DFT results

SrInB₂O₆ (space group R3̄), aluminum dopant on a boron site (Al_{B}), sublattice concentration 1/8; r2SCAN+SOC; average DOS within approximately ±0.4 eV of the Fermi level 0.467 states/eV per atom
Sc4RhPd2In (space group R-3m); HSE12s; average DOS within approximately ±0.4 eV of the Fermi level 0.436 states/eV per atom
MgLu₂Ge₂ (space group P4/mbm), gallium dopant on a germanium site (Ga_{Ge}), sublattice concentration 1/12; HSE06; average DOS within approximately ±0.4 eV of the Fermi level 0.245 states/eV per atom
PtNi₅Ga₂ (space group I4/mmm), neutral vacancy on the nickel sublattice (V_{Ni}) (next to 4 Ga and 8 Ni), 32 atoms per supercell; PBEsol; average DOS within approximately ±0.4 eV of the Fermi level 0.998 states/eV per atom; DOS spin polarization near E_F -26.07 %; net spin magnetic moment per cell 5.46 Bohr magnetons; largest local magnetic moment (spin contribution) 0.399 Bohr magnetons
Sc₂NiAl₈ (space group P4/mmm), neutral nickel-on-scandium antisite (Ni_{Sc}), 44 atoms per supercell; LDA; average DOS within approximately ±0.4 eV of the Fermi level 0.344 states/eV per atom
TaNb₅Mo₆ (space group C2/m); HISS; average DOS within approximately ±0.4 eV of the Fermi level 0.620 states/eV per atom
ScVAu₄ (space group P4/mmm), neutral gold-on-scandium antisite (Au_{Sc}), 24 atoms per supercell; r2SCAN; average DOS within approximately ±0.4 eV of the Fermi level 0.506 states/eV per atom; DOS spin polarization near E_F 15.29 %; net spin magnetic moment per cell 8.948 Bohr magnetons; largest local magnetic moment (spin contribution) 2.237 Bohr magnetons
Y₂IrGa (space group P4/mmm), neutral vacancy on the yttrium sublattice (V_{Y}), 32 atoms per supercell; PBEsol; average DOS within approximately ±0.4 eV of the Fermi level 0.580 states/eV per atom
LaTiGe₃ (space group P6₃/mmc); HISS; average DOS within approximately ±0.4 eV of the Fermi level 0.214 states/eV per atom
Ba₂Nb₅O₉ (space group P4/mmm), tantalum dopant on a barium site (Ta_{Ba}), sublattice concentration 1/4; WC; average DOS within approximately ±0.4 eV of the Fermi level 0.225 states/eV per atom
Cu₄MnNiGe₂S₈ (space group Amm2); optPBE-vdW; average DOS within approximately ±0.4 eV of the Fermi level 0.408 states/eV per atom; DOS spin polarization near E_F 1.63 %; largest local magnetic moment (spin contribution) 3.981 Bohr magnetons
Ba₄CuAu₂ (space group C2/m); r2SCAN; average DOS within approximately ±0.4 eV of the Fermi level 0.761 states/eV per atom; shear modulus (VRH average) 9.82 GPa; Young's modulus (Voigt–Reuss–Hill average) 25.43 GPa; Poisson's ratio (Voigt–Reuss–Hill average) 0.294; polycrystalline P-wave velocity 2.364 km s⁻¹; aggregate shear-wave velocity V_S 1.277 km s⁻¹
Sc₃MnS₆ (space group R3), hafnium dopant on a scandium site (Hf_{Sc}) (site 1 of 3), sublattice concentration 1/9; HSE06 (remark: doubtful: the average over energy may be far from the value at the Fermi level itself, and can even change the other way); average DOS within approximately ±0.4 eV of the Fermi level 0.198 states/eV per atom
BaLa3In2 (space group Pmc21), Sn substituting for In (10-fold site), 1 in 8; r2SCAN; average DOS within approximately ±0.4 eV of the Fermi level 0.954 states/eV per atom
La₂NiCuGe₄ (space group C2), lead dopant on a germanium site (Pb_{Ge}) (site 2 of 4), sublattice concentration 1/16; r2SCAN+rVV10+SOC; average DOS within approximately ±0.4 eV of the Fermi level 0.339 states/eV per atom
Sr₂Au₄AgZn₃ (space group P4̄m2), neutral vacancy on the gold sublattice (V_{Au}) (site 3 of 3), 30 atoms per supercell; r2SCAN; average DOS within approximately ±0.4 eV of the Fermi level 0.382 states/eV per atom
A15 Nb₃Ir, aluminum dopant on an iridium site (Al_{Ir}), sublattice concentration 1/8; r2SCAN-L; average DOS within approximately ±0.4 eV of the Fermi level 0.773 states/eV per atom
CaPd₂GeSi (space group I4mm), gallium dopant on a silicon site (Ga_{Si}), sublattice concentration 1/5; SG4; average DOS within approximately ±0.4 eV of the Fermi level 0.517 states/eV per atom
La₄PtZn₃ (space group P4/mmm), neutral vacancy on the platinum sublattice (V_{Pt}), 32 atoms per supercell; r2SCAN; average DOS within approximately ±0.4 eV of the Fermi level 0.892 states/eV per atom
La₂Pd₂In (space group P4/mbm), silver dopant on a palladium site (Ag_{Pd}), sublattice concentration 1/12; HISS; average DOS within approximately ±0.4 eV of the Fermi level 0.516 states/eV per atom
HfNi₄Al₃ (space group R3̄m), lead dopant on an aluminum site (Pb_{Al}) (8-fold site), sublattice concentration 1/12; HSE12s; average DOS within approximately ±0.4 eV of the Fermi level 0.373 states/eV per atom
AuInSb (space group P3m1), neutral vacancy on the indium sublattice (V_{In}), 27 atoms per supercell; optB86b-vdW; average DOS within approximately ±0.4 eV of the Fermi level 0.514 states/eV per atom
Y₂V₂O₇ (space group Fd3̄m), bismuth dopant on an yttrium site (Bi_{Y}), sublattice concentration 1/8; r2SCAN; average DOS within approximately ±0.4 eV of the Fermi level 0.203 states/eV per atom; DOS spin polarization near E_F 99.61 %; net spin magnetic moment per cell 8 Bohr magnetons; largest local magnetic moment (spin contribution) 0.947 Bohr magnetons
Sc₄InBiO (space group P2₁/m), molybdenum dopant on a scandium site (Mo_{Sc}) (site 1 of 3), sublattice concentration 1/16; r2SCAN; average DOS within approximately ±0.4 eV of the Fermi level 0.612 states/eV per atom; DOS spin polarization near E_F 15.96 %; net spin magnetic moment per cell 1.516 Bohr magnetons; largest local magnetic moment (spin contribution) 2.303 Bohr magnetons
Sr₂Ca₄La (space group P3m1), neutral strontium-on-lanthanum antisite (Sr_{La}), 28 atoms per supercell; PBEsol; average DOS within approximately ±0.4 eV of the Fermi level 1.432 states/eV per atom
CaCu3Ir4O12 (space group Im-3), Ag substituting for Cu, 1 in 6; SG4; average DOS within approximately ±0.4 eV of the Fermi level 0.682 states/eV per atom
La₈Si₅As (space group I4̄); r2SCAN+SOC; average DOS within approximately ±0.4 eV of the Fermi level 0.623 states/eV per atom
ScHfZr2 (space group P4/mmm); PBEsol; average DOS within approximately ±0.4 eV of the Fermi level 1.383 states/eV per atom
V3Mo2 (space group R-3m), neutral V vacancy (next to 7 Mo and 7 V), 35-atom cell; r2SCAN; average DOS within approximately ±0.4 eV of the Fermi level 0.913 states/eV per atom
TaNbMoCr (space group F4̄3m), tungsten dopant on a molybdenum site (W_{Mo}), sublattice concentration 1/8; MS-PBEl; average DOS within approximately ±0.4 eV of the Fermi level 0.904 states/eV per atom
YPt₃P (space group Pm), neutral yttrium self-interstitial (Yᵢ), 30 atoms per supercell; GAM; average DOS within approximately ±0.4 eV of the Fermi level 0.416 states/eV per atom
MoSi2-type Ti₂Pd, bismuth dopant on a palladium site (Bi_{Pd}), sublattice concentration 1/9; N12; average DOS within approximately ±0.4 eV of the Fermi level 0.979 states/eV per atom